Calculated properties

crystal; case; method; remark; ruthenium 3d5/2 electron binding energy below the Fermi level after calibration against a single experimental peak [eV]; Ru 3d5/2 CLS relative to the substrate component [eV]
clean Ru(0001) surface; "surface Ru atom (bonded to H and 9 Ru, and to C of the adsorbate; level with the adsorbate-free surface's top heavy atom) beside reacted thiophene (rearranged), surface concentration Γ = 0.99 nm⁻²"; PBEsol ΔSCF on r2SCAN+rVV10 geometries; "its lab check passed, but had no case like this; other products may be lower"; 279.82; -0.17